{"formula": "reaction Ru(tmm)(CO)3(g) + 4 NH3(g) → Ru(s) + 4 HCN(g) + 3 CO(g) + 7 H2(g)", "case": "tmm: trimethylenemethane", "xc": "ωB97M(2) with measured sublimation enthalpies", "remark": "the same calculation in ωB97M-V missed its lab check", "enthalpy change of the reaction at 298 K [eV]": 8.58}
{"formula": "the reaction IrF6(g) + 3 CH3CH2OH(g) → Ir(s) + 3 CH3CHO(g) + 6 HF(g)", "xc": "ωB97M(2) with measured sublimation enthalpies", "remark": "the same calculation in ωB97M-V missed its lab check", "enthalpy change of the reaction at 298 K [eV]": -4.83}
{"formula": "reaction Rh(acac)(CO)2(g) + 3/2 Al(CH3)3(g) → Rh(s) + 3/2 Al(acac)(CH3)2(g) + 1/8 Hacac(g) + 3/8 CO2(g)", "case": "Hacac: acetylacetone (enol), acac: acetylacetonate", "xc": "ωB97M(2) with measured sublimation enthalpies", "remark": "the same calculation in ωB97M-V missed its lab check", "enthalpy change of the reaction at 298 K [eV]": -4.03}
{"formula": "reaction 2 Al(CH3)3(g) + MoO2I2(g) → Mo(s) + 2 AlI(g) + 2 CO(g) + H2(g) + 4 CH4(g)", "xc": "ωB97M(2) with measured sublimation enthalpies", "remark": "the same calculation in ωB97M-V missed its lab check", "enthalpy change of the reaction at 298 K [eV]": 1.83}
{"formula": "the reaction Ti(N(CH3)2)2Cl2(g) + 13 AlH(CH3)2(g) → Al3Ti(s) + 2 Al(N(CH3)2)(CH3)2(g) + 6 Al(CH3)3(g) + 2 Al(CH3)2Cl(g) + 13/2 H2(g)", "xc": "CCSD(T) with measured sublimation enthalpies and rev-vdW-DF2's formation energy of the solid", "enthalpy change of the reaction at 298 K [eV]": -7.09}
{"formula": "reaction Ta(N(CH3)2)5(g) + 3 Al(C2H5)3(g) → Al3Ta(s) + 5 CH3NCH2(g) + 9/2 C2H4(g) + 9/2 C2H6(g) + 5/2 H2(g)", "xc": "ωB97M-V with measured sublimation enthalpies and rev-vdW-DF2's formation energy of the solid", "remark": "this method missed its lab check", "enthalpy change of the reaction at 298 K [eV]": 5.78}
{"formula": "the reaction Mo(N(CH3)2)4(g) + 2 SiH3N(CH3)2(g) → MoSi2(s) + 6 HN(CH3)2(g)", "xc": "CCSD(T) with measured sublimation enthalpies and rev-vdW-DF2's formation energy of the solid", "enthalpy change of the reaction at 298 K [eV]": -3.38}